First-principles data

* Hf2TaSe3Te3 [#156], neutral point defect Se_Te (site 3 of 3), 36-atom cell, μ_i = μ_i(pure element): r2SCAN+D3(BJ) energy of formation -0.92 eV
* Rh2O3(II)-type aluminium oxide, point defect Hg_Al, substituted fraction x = 1/16: HSE06 a-axis lattice constant 7.124 Å, b lattice parameter 4.839 Å, c 4.979 Å, doped-site bond distance d_avg, averaged over the 6 nearest neighbours 2.182 Å, ΔV_atom/V_atom 3.738 %
* Mo2SSe2Te, point defect As_Se (site 2 of 2) in a sheet, substituted fraction x = 1/12: r2SCAN (remark: doubtful) E_vac − E_F 4.99 eV
* In2GaAs3 [#146], point defect Fe_Ga (site 1 of 2), substituted fraction x = 1/4: r2SCAN a-axis lattice constant 7.279 Å, c 20.73 Å, doped-site bond distance d_avg, averaged over the 4 nearest neighbours 2.464 Å, ΔV_atom/V_atom -0.185 %